DFT results

Formula  Symmetry  Functional  Se–O nearest-neighbor distance [Å]  Co–O nearest-neighbor distance [Å]  K–O nearest-neighbor distance [Å]
KCo(SeO4)2  P-3  r²SCAN+U  1.62  1.91  2.92